* Tl2ReF6 (P-3m1): HSE06 hybrid DFT calculated band gap 4.04 eV
* ordered Sr0.5Ca2.5Cd2 (P4/mmm): r2SCAN meta-GGA mean Bader charge (Ca) 1.20 e, mean Bader charge (Cd) -1.51 e
* Ti6NbGa5 (Immm): r2SCAN meta-GGA mean Bader charge (Ti) 1.03 e, mean Bader charge (Nb) -0.37 e, mean Bader charge (Ga) -1.16 e
* AlCr2Se4 (Fd-3m): r2SCAN meta-GGA wavelength (dip in reflectance) 480 nm, reflectance (dip in reflectance) 21 %
* Mg4Pt2InGa (P-6m2): r2SCAN meta-GGA mean interband ε2 from 800 to 2500 nm 18
* Tl3InU2Se6 (C2/m): r2SCAN+rVV10 states at Fermi level with spin-orbit coupling 0.30 per eV per atom
* PdInF6 (P-1): r2SCAN meta-GGA formation energy -2.09 eV per atom
* RbCu2I3 (Cmcm): r2SCAN+rVV10 field gradient Vzz (Rb) 2.20 ×10²¹ V/m², field gradient's asymmetry (Rb) 0.28, quadrupole coupling size (Rb) 7.11 MHz, highest NQR line (Rb) 3.60 MHz, field gradient Vzz (Cu) 1.87 ×10²¹ V/m², field gradient's asymmetry (Cu) 0.84
* In2SnSe4 (C2/m): r2SCAN+rVV10 plasma frequency 0.49 eV, rms Fermi velocity 2.70 ×10⁵ m/s, resistivity times mean free path 597 ×10⁻¹⁶ Ω m², lowest plasma frequency 0.33 eV, highest plasma frequency 0.61 eV, resistivity times mean free path along best axis 438 ×10⁻¹⁶ Ω m²
* MgInF6 (Fm-3m): r2SCAN meta-GGA magnetisation 0.089 T, spin polarisation at Fermi level -100 %
* AgMnCl3 (R-3): r2SCAN+U largest spin moment within a sphere 4.50 μB
* NiIn(BO3)2 (P-1): r2SCAN+U shifted to the HSE06 gap calculated onset above band gap 0.08 eV, onset of direct absorption at 10 per μm 2.39 eV, direct absorption at 589 nm 0.44 per μm, efficiency of an ideal solar cell 0.5 μm thick by direct absorption 18.8 %
* Pt2HfSn (Cmcm): r2SCAN meta-GGA states at Fermi level with spin-orbit coupling 0.41 per eV per atom
* LaZn2Sb2 (Cmcm): r2SCAN meta-GGA states at the Fermi level per eV per atom of its element (La 5d) 0.35, states at the Fermi level per eV per atom of its element (La 4f) 0.11, states at the Fermi level per eV per atom of its element (Zn 3d) 0.009, states at the Fermi level per eV per atom of its element (Sb 5s) 0.024, states at the Fermi level per eV per atom of its element (Sb 5p) 0.27
* Ta2Fe3Sn (P63/mmc): r2SCAN meta-GGA states at Fermi level with spin-orbit coupling 0.69 per eV per atom
* ordered InGa0.5Al0.5S3 (C2/c): HSE06 hybrid DFT calculated least direct gap 2.24 eV, calculated band gap with spin-orbit coupling 2.24 eV
* Ac2MnCrO6 (Cmmm): r2SCAN+U formation energy -3.08 eV per atom
* ScInIrO6 (P-31c): r2SCAN meta-GGA electron density of states mass 4.1 m_e, effective density of conduction states at 300 K 2.1e+20 per cm³, distance to the next conduction band of its spin 0.00 eV, hole mass 3.4 m_e, hole density of states mass 4.1 m_e, effective density of valence states at 300 K 2.1e+20 per cm³
* Y2FeNpO8 (Cmmm): r2SCAN+U distance to the next valence band of its spin 0.02 eV
* TlMn2In2Cl7 (C2/m): r2SCAN+U+rVV10 electron mass (at 4° from a) 0.40 m_e, electron mass (along b) 0.55 m_e, electron mass (at 4° from the normal to the ab plane) 2.6 m_e
* Ga8BiAs7 (F-43m): r2SCAN meta-GGA field gradient Vzz (Bi) 0.00 ×10²¹ V/m²
* Sr6PtAu5 (Cmmm): r2SCAN meta-GGA volume 27.0 Å³ per atom
* Ca4SiAs (P4/mmm): r2SCAN meta-GGA elastic constant (C11) 76.5 GPa, elastic constant (C12) 35.0 GPa, elastic constant (C13) 15.1 GPa, elastic constant (C33) 93.3 GPa, elastic constant (C44) 20.2 GPa, elastic constant (C66) 40.8 GPa
* FePt5As (P4/mmm): r2SCAN meta-GGA states at the Fermi level 0.23 per eV per atom
* MgMnV(PO4)2F2 (P-1): r2SCAN+U hole mass (at 15° from a) 1.0 m_e, hole mass (along [1−1−1]) 1.7 m_e
* C6H4S4 (P21/c): HSE06 hybrid DFT calculated band gap 2.16 eV
* 2H-AgFeO2: r2SCAN+U hole mass (in the ab plane) 4.2 m_e, hole mass (along c) 3.8 m_e
* CaPd3Ge (P4mm): r2SCAN meta-GGA absorption of a small sphere in water (400 to 700 nm) 20 μm²/μm³, absorption of a small sphere in water (700 to 1350 nm) 5.0 μm²/μm³
* SrZnCoF6 (P-31c): r2SCAN+U magnetisation 0.27 T
* Ag3Zn5 (Cmmm): r2SCAN meta-GGA states at the Fermi level per eV per atom of its element (Ag 4d) 0.030, states at the Fermi level per eV per atom of its element (Zn 3d) 0.004
* SrPd2GaAs (P4/nmm): r2SCAN meta-GGA width of hyperbolic range 0.00 eV, mean interband ε2 from 800 to 2500 nm 29
* Ba4Ta2O9 (P-3c1): r2SCAN meta-GGA formation energy -3.15 eV per atom